First-principles data

Formula & Symmetry & Case & Functional & Remark & Result \\
\hline
Rh substituting for one Co atom at a depth of 0.9 Å in Co/Si-terminated CoSi(100) & - & - & RPBE on rescaled rev-vdW-DF2 geometries & the same calculation in rev-vdW-DF2 missed its lab check on pure metals; the clean slab may be magnetic & E_f(Rh_Co) vs. solid Rh and FM bulk Co -0.52 eV \\
ligand-exchange pathway from Ta(CH3)3I2 + Al(CH3)3 to Ta(CH3)4I + Al(CH3)2I in the gas phase & - & - & ωB97X-D3(BJ) & - & activation entropy at 298 K and 1 bar relative to the separated reactants on the singlet surface -197.0 J/(mol K); ΔZPVE from the separated reactants to the singlet TS 8.6 kJ mol⁻¹ \\
Mn_Al substitutional defect at the RuAl(110)/Ti(0001) coincidence-lattice interface & - & one solute atom per 1.26 nm², matched at 10:18 surface cells, rotated by 5.3°, Ti strained by -2.2% and -4.2% & RPBE & not checked against measurements; an idealized interface, with no sites tried inside the Ti; a lower structure may exist; a lower, rearranged form isn't counted & ΔE_seg for the lowest-energy segregation site, bulk RuAl substitutional reference (negative = attractive) -0.01 eV \\
COOH on Ru(0001) precovered with C5HF6O2 (hfac) at 1.3 per nm² & - & 1.59 nm² cell, hfac: hexafluoroacetylacetonate & rev-vdW-DF2 & this method missed its lab check on clean surfaces; the clean surface's cell may differ in width & change in adsorption energy relative to the clean surface (positive = weaker binding) -0.09 eV \\
one adsorbed Os atom on an W(100) substrate & - & - & transition-state theory on RPBE with r2SCAN+rVV10's prefactor & the same calculation in r2SCAN+rVV10 missed its lab check on barriers; the prefactor is assumed, and may be tenfold off & Γex per path for adatom exchange with a surface atom at 25 °C 3.4e-17 s⁻¹; Γex per path for adatom exchange with a surface atom at 100 °C 2.1e-11 s⁻¹; Γex per path for adatom exchange with a surface atom at 250 °C 8e-05 s⁻¹; Γex per path for adatom exchange with a surface atom at 400 °C 0.36 s⁻¹ \\
HfO2 & Pca2_1 & W(Hf), charge -3, spin 1/2, about C1 symmetry, nucleus: O with 1 W at 2.03 Å and 3 Hf at 2.04 to 2.86 Å, 2.03 Å from the atom with the most spin & r2SCAN on HSE06 geometries & the electron may be partly the host's own; the sign means little, as η is near 1 & nuclear quadrupole coupling constant of ¹⁷O -2.73 MHz \\
interstitial F in amorphous In-Ga-Zn oxide (In:Ga:Zn = 4:2:3) & - & - & HISS & a learned potential made the glass; not checked against measurements; a lower hop is often missed; one hop doesn't show how mobile it is & standard deviation over sites of the lowest single-hop barrier for F migration, charge -1 0.64 eV \\
SiBrN(CH3)2(ads) → N(CH3)2(ads) + SiBr(ads) on Mo5Si3(110) with Si termination & - & - & harmonic transition-state theory on r2SCAN+rVV10//rev-vdW-DF2 & the same calculation in rev-vdW-DF2 missed its lab check on barriers & log10 of the forward rate constant in s⁻¹ at 200 °C 1.3; log10 of the forward rate constant in s⁻¹ at 300 °C 3.1; log10 of the forward rate constant in s⁻¹ at 400 °C 4.4; log10 of the reverse rate constant in s⁻¹ at 300 °C, per site at unit coverages 0.8 \\
bare Ge(001)-(2×1) surface, biaxial strain −3.0% & - & neutral Sb atom on Ge's site, 1.20 nm² cell & r2SCAN+rVV10 & this method missed its lab check; the reference has a trapped carrier, so it depends on that one's depth & segregation energy from the ninth to the second atomic layer, negative if favourable -0.86 eV; ΔE_seg (L9 → L3, trough site between dimer rows), <0 favourable -0.50 eV; ΔE_seg (L9 → L3, sub-dimer-row site), <0 favourable -0.52 eV; fourth-layer segregation energy between the dimer rows, referenced to the ninth layer, negative if favourable -0.43 eV; segregation energy from layer 9 to layer 4 (beneath a dimer row), negative if favorable -0.35 eV; E(layer 6) − E(layer 9) -0.22 eV \\
one Re atom on free-standing monolayer h-BN with a Stone-Wales defect & - & - & r2SCAN+rVV10 & not checked against measurements & top-to-bottom penetration barrier (Eb) from the as-landed adsorbed state 2.97 eV; energy barrier for penetration through the sheet from below, measured from the landing site 2.97 eV \\
CH2CHNCH2* → CH2NCHCH* + H* on the Al-terminated Ni2Al3(10-11) surface & - & - & rev-vdW-DF2 & not checked against measurements & ΔE_rxn (species adsorbed separately) 0.25 eV \\
N vacancy near the interface of SiO2 on Si3N4 (model 2) & - & 2.2 Å into the amorphous Si3N4 from interface 2, at a site bonded to 3 Si & r²SCAN & one site in one model; the glass itself may hold the carrier; not converged with the cell's size; the same calculation in HSE06 missed its lab check & +3/+1 CTL referenced to the VBM of amorphous Si3N4 0.80 eV \\
bare p(2×2) buckled-dimer (100) surface of germanium modified by adding 4.7 HF per square nanometer & - & recoil ejection of F from the surface, kick along the outward normal to the F atom, which has 1 F-Ge bond to the surface and is outermost, 1.28 nm² cell at 0 K & r2SCAN molecular dynamics & not checked against measurements & estimated residual outward kinetic energy of F after escape, for a recoil energy of 5.554 eV 0.17 eV; estimated residual outward kinetic energy of F after escape, for a recoil energy of 7.558 eV 2.24 eV \\
layered hexagonal (held flat) Zn0.67Mg0.33O with Si on 2.08% of the cation sites and compensating vacancies on 2.08% of the cation sites & - & stress-free, one quasi-random Zn30Mg16SiO48 cell & r2SCAN+rVV10 & the same calculation in HSE06 missed its lab check & calculated energy band gap (counting any defect levels) 1.66 eV \\
bare Au(111) & - & ordered monolayer of the phosphonic acid C10H6F17O3P (R-PO(OH)2 → RPO3* + H2, R = 1H,1H,2H,2H-perfluorodecyl), 2.29 molecules per nm², 1 per cell & BEEF-vdW on rev-vdW-DF2 geometries & this kind of calculation missed its lab check; such changes were mostly too negative; without the herringbone reconstruction & work function shift relative to the uncoated surface 1.87 eV \\
t-HfO2 (space group P42/nmc) with uncompensated vacancies on 1.56% of the O sublattice & - & clamped to the polar phase's (001) plane at 0% biaxial strain, in its own lowest orientation, Hf32O63 cell & HSE06 on r2SCAN+rVV10 geometries & the same calculation in r2SCAN+rVV10 missed its lab check & energy relative to the polar o-phase (Pca2_1) film 77.6 meV per formula unit \\
MoCl* → Mo* + Cl* on Si-terminated Mo3Si(110) with 5.9 Si/nm² preadsorbed & - & 1.35 nm² cell & r2SCAN+rVV10//rev-vdW-DF2 & this method puts whole depositions too far uphill; the surface itself rearranges; the products may have a lower form, or attract & ΔE_rxn (species adsorbed separately) 0.53 eV \\
amorphous In-Ga oxide (In:Ga = 1:2) & - & O atom (of a hydroxyl; neighbours Ga at 1.85 Å (which has 4 O), In at 2.15 Å (6 O); H at 0.974 Å; 0.97 Å from the defect) at interstitial H (charge +1; as a hydroxyl; nearest metals Ga at 2.4 Å, In at 2.6 Å, In at 2.7 Å, In at 3.0 Å and Ga at 3.1 Å), 1 eV broadening, energy scale calibrated to ZnO's measured peak & LAK with a full core hole on r2SCAN geometries & such values missed their lab check; a learned potential made the glass & onset energy of the oxygen K-edge NEXAFS spectrum at the 0.25 Mb level 534.08 eV; centroid energy of the O K-edge absorption spectrum between 528 and 548 eV 539.48 eV; position of the 1st of 2 absorption peaks at the O K edge 536.2 eV; E_peak (O K-edge XAS, 2nd of 2 peaks) 537.8 eV \\
AlRh & Pm-3m & silicon atoms randomly occupying aluminum lattice sites, 11.8 per 100 lattice sites, or 24% of the Al sites, atoms at rest, averaged over directions & r2SCAN + Kubo-Greenwood on PBEsol geometries & over 15% unsure, as the sampled cells differ; the extrapolation to zero broadening is over 20% unsure; a cell changed shape, which a film might not allow & ρ0 12.6 uOhm cm; residual resistivity per unit defect concentration 1.1 μΩ cm per % of sites \\
ligand-exchange pathway from AlH(CH3)2 + SiF4 to AlH(CH3)F + SiF3CH3 in the gas phase & - & - & r2SCAN-D4//ωB97X-D3(BJ) & not checked against measurements & enthalpy of reaction at 298 K -67.3 kJ mol⁻¹ \\
formation of [Ge(C4H3O5)(OH)3]²⁻ and 3 H2O from [Ge(OH)6]²⁻ and C4H6O5 in aqueous solution & - & ligand, in any protonation state: L-malate & ωB97M-V/SMD//B3LYP-D4 with no outer waters & not checked against measurements, and ωB97M-V/SMD's mean absolute error on binding constants is 9.3 log units & log10(Keq) at T = 25 °C 25.1; standard Gibbs free energy of reaction at 25 °C -143.2 kJ mol⁻¹ \\
amorphous In-Ga-O with In:Ga = 1:5 & - & O atom (bonded to 3 Ga at 1.87 to 1.90 Å), defect-free, quenched sample 7 & r2SCAN with semicore states & such values missed their lab check; a learned potential made the glass & ¹⁷O quadrupole coupling C_Q (eQV_zz/h) 6.61 MHz \\
4H-SiC (P63mc) with Te on 1.56% of the C sites (7.6×10²⁰ cm⁻³) & - & periodic array of neutral dopants, site beside 4 Si (hexagonal), at the undoped r2SCAN lattice, site symmetry m, no spin-orbit coupling & TASK on r2SCAN geometries & not checked against measurements; another form is close in energy, and other methods may prefer it; the valence band edge is ill-defined & calculated Ē_IB − E_VBM of the lowest in-gap impurity band 0.07 eV; calculated E_min(IB) − E_VBM for the lowest in-gap impurity band -0.23 eV; calculated top of the lowest impurity band in the gap above the valence band edge 0.29 eV; lowest gap impurity band occupation 100 %; Te character of the lowest in-gap impurity band 22 %; weight on atoms neighboring Te of the lowest impurity band in the band gap 5 % \\
bare Mo(110) & - & surface Mo atom (bonded to 10 Mo, and to B of the adsorbate; level with the adsorbate-free surface's top heavy atom) beside the adsorbed product of the step B2H6 → H* + B2H5* (B2H6 dissociates at its B-H bond), coverage 0.89 per nm² & r2SCAN+rVV10 & the product may have lower forms & min. Mo-Mo bond distance 2.67 Å; longest Mo–Mo bond length 3.16 Å; d(Mo–B_ads) 2.35 Å \\
amorphous In-Ga-Zn oxide (In:Ga:Zn = 10:1:1) & - & O atom (neighbours Zn at 2.05 Å (which has 4 O), In at 2.21 Å (5 O), In at 2.22 Å (5 O), In at 2.27 Å (5 O); 1.64 Å from the defect) at an O vacancy (charge +2; the missing O was bonded to 2 In and 1 Zn; nearest metals Zn at 1.9 Å, In at 2.2 Å, In at 2.3 Å, In at 3.2 Å and In at 3.5 Å) & LAK on r2SCAN geometries & such values missed their lab check; a learned potential made the glass & ¹⁷O quadrupole coupling C_Q (eQV_zz/h) -1.89 MHz; EFG tensor asymmetry 0.58 \\
Al3InAs4 & P-43m & Co(i), an ordered alloy, in the growth that favours it most, with chemical potentials relative to the elements of -0.17 eV for Co & r2SCAN with HSE06 band edges & a lower state may be missing; not checked against measurements & formation energy for EF in the middle of the band gap 1.92 eV \\
amorphous HfO2 film on amorphous InGa3Zn2O8 & - & O atom (bonded to 1 H at 0.97 Å and 2 Ga at 1.91 to 1.98 Å; bonded to the added H; 3.5 Å into the amorphous InGa3Zn2O8 from the interface) at an O vacancy with added 2 H (charge +2; 5.9 Å into the amorphous InGa3Zn2O8 from the interface) in a stack & HSE06 ΔSCF & atoms' shifts narrowly missed their lab check; one small model of the interface; includes a wider rearrangement of the stack; atoms move off their sites; the passivant doesn't stay bonded at the defect & O 1s binding energy shift relative to the average inside the defect-free amorphous InGa3Zn2O8 1.57 eV \\
charge-compensated Y/Si co-doped polar orthorhombic ZrO2 (Pca2_1) with Y on 12.5% and Si on 6.25% of cation sites and vacancies on 3.12% of O sites & - & stress-free, one quasi-random Zr26Y4Si2O62 cell, single domain, axis 1 the long one and 3 along the polarization as counted from fluorite & PBEsol & not checked against measurements & d33 -2.5 pm/V; d31 5.2 pm/V; d32 -3.2 pm/V; d15 3.3 pm/V; d24 18.7 pm/V; effective d33,f of a film clamped by its substrate, along c -1.95 pm/V \\
V_O in a-In-Ta-O (In:Ta = 5:1) & - & mean over sites & r²SCAN & a learned potential made the glass; not checked against measurements; the RPA puts such levels lower in energy; single trapped electrons weren't searched, and may be lower in hybrids; some of its traps are shallow in r2SCAN, and may ionise in a larger cell; at some sites another trap is over 1 eV lower & trap depth Ec − Et (+2/0) -0.53 eV; trap depth below EC of the (+2/0) level, after any downhill migration hop in each charge state -0.56 eV \\
(101) surface of α-cristobalite SiO2 bearing 4.9 single silanols per nm², with 3.7 HCl per nm² added & - & recoil ejection of H from the surface, kick along the outward normal to the H atom and not to its ligands, which has 1 H-Cl bond to the surface or its ligands and lies 0.40 Å below the highest atom, 1.63 nm² cell at 0 K & r2SCAN molecular dynamics & not checked against measurements & estimated residual outward kinetic energy of H after escape, for a recoil energy of 6.118 eV 0.07 eV; estimated residual outward kinetic energy of H after escape, for a recoil energy of 6.468 eV 0.69 eV \\
clean In0.5Ga0.5As(110) & - & C atom (bonded to 3 H and Si; one of 2 alike) of intact adsorbed SiMe2(NMe2)2, coverage 0.69 per nm² & r2SCAN ΔSCF on r2SCAN+rVV10 geometries & not checked against measurements; the alloy is an ordered stand-in & C 1s core-level shift with respect to C bound to 3 H and Si in gaseous bis(dimethylamino)dimethylsilane -0.14 eV; ΔBE_initial(C 1s) vs. C bonded to 3 H and Si in SiMe2(NMe2)2(g) 1.14 eV; C 1s core-level shift due to final-state relaxation (reference: carbon attached to 3 H and one Si in an isolated SiMe2(NMe2)2 molecule) -1.28 eV \\
Si4O5N2-covered Si(001) & - & O atom (bonded to 2 Si at 1.61 to 1.64 Å with an angle of 152°; 3.4 Å from the defect's centre; 0.6 Å into the amorphous Si4O5N2 from the interface) at an O vacancy with added H (charge +1; 0.1 Å into the Si from the interface) in a stack & HSE06 & one small model of the interface & ground-state O partial charge from intrinsic atomic orbitals -0.89 e \\